Calculated properties

According to DFT (r2SCAN), a Fe-on-Co substitution (Fe_{Co}) in CoPtGeSi [Pmc2_1, orthorhombic] (substitution level 1/8) has a density of states within about 0.4 eV of the Fermi energy of 0.264 states/eV per atom. At the DFT (r2SCAN) level, Bi substituting for Sn in Au7Ag3Sn2 [P2/m] (1 in 4) shows a density of states within about 0.4 eV of the Fermi energy of 0.344 states/eV per atom. At the SOGGA11 level, a neutral Ti-on-Al antisite defect (Ti_{Al}) in HfTi5AlC3 [R3m, rhombohedral] (40 atoms/cell) shows a density of states within about 0.4 eV of the Fermi energy of 0.632 states/eV per atom. At the DFT (r2SCAN) level, LaCu2F8 [I422] shows a density of states within about 0.4 eV of the Fermi energy of 0.250 states/eV per atom, a spin polarization ratio near the Fermi energy of 99.53 % and a max. atomic spin moment m_s of 0.401 Bohr magnetons. At the hybrid DFT (HSE06) level, La2Y2Zn3Ga [R3m, rhombohedral] shows a density of states within about 0.4 eV of the Fermi energy of 0.719 states/eV per atom, a G_VRH of 34.49 GPa, a VRH-averaged elastic modulus E of 85.58 GPa, a highest Γ-point phonon frequency of the simulation cell of 142.3 cm⁻¹, a ν_H of 0.241 and a polycrystalline longitudinal elastic wave velocity v_l of 4.121 km/s. According to DFT-PBEsol, RhPt4Pd7 [P-3m1, trigonal] has a density of states within about 0.4 eV of the Fermi energy of 1.643 states/eV per atom. According to DFT-PBEsol, a neutral N interstitial defect (N_{i}) in NbTi5Si6 [Immm, orthorhombic] (24 atoms/cell) has a density of states within about 0.4 eV of the Fermi energy of 0.573 states/eV per atom. At the DFT-PBEsol level, an Au-on-Ir substitution (Au_{Ir}) in CaIrP [P2_13, cubic] (substitution level 1/8) shows a density of states within about 0.4 eV of the Fermi energy of 0.315 states/eV per atom.